Calculated properties

The reaction N-AlMe(OiPr)* + H → N-Al(OiPr)(CH2)* + H2 (hydrogen abstraction by a radical; following N-H* + AlMe2(OiPr) → N-AlMe(OiPr)* + CH4; the grafted Al is bonded to one N and one NH2 of the surface) on AlN (10-10) surface, NH2:Al = 1:1 and H:N = 1:1 in the top layer, NH2 on Al and H on N (0.93 nm² surface cell) was studied in r2SCAN+rVV10, where its zero-point correction to the activation barrier (from the adsorbed state) equals -0.14 eV, its zero-point correction to the transition-state energy (relative to the separated reactants) equals -0.05 eV, its zero-point correction to the adsorption energy before reaction equals 0.09 eV and its zero-point correction to the reaction energy (from the separated reactants to the separated products) equals -0.08 eV.
Within r2SCAN+rVV10, the etch step (*Si)(*SiH)2SiH + HCl(g) → (*SiH)2SiHCl + *SiH (HCl breaking the Si-Si back bond) on H-terminated Si(110) (one H per surface Si atom) (1.25 nm² surface cell) is found to have a zero-point correction to the activation barrier (from the adsorbed state) of -0.06 eV, a zero-point correction to the transition-state energy (relative to the separated reactants) of -0.05 eV, a zero-point correction to the adsorption energy before reaction of 0.01 eV and a zero-point correction to the reaction energy (from the separated reactants to the product) of 0.06 eV.
The reaction CH3* + H* → CH4(g) (recombinative desorption) at the two atoms of the upper terrace's last dimer (Si-CH3 and Ge-H) on otherwise H-passivated Si(001)-2×1 surface with rebonded SB steps (4.73 nm² surface cell) was studied in r2SCAN+rVV10, where its zero-point correction to the activation barrier equals -0.08 eV and its zero-point correction to the reaction energy (to the separated products) equals 0.01 eV.
Within r2SCAN+rVV10, the reaction N-H* + SiMe3(NMe2) → N-SiMe2(NMe2)* + CH4 (first ligand exchange) on β-Si3N4(0001) surface with 6.0 NH2/nm² and 6.0 NH/nm² (1.50 nm² surface cell) is found to have a zero-point correction to the activation barrier (from the adsorbed state) of -0.06 eV, a zero-point correction to the transition-state energy (relative to the separated reactants) of -0.05 eV, a zero-point correction to the adsorption energy before reaction of 0.01 eV and a zero-point correction to the reaction energy (from the separated reactants to the separated products) of -0.03 eV.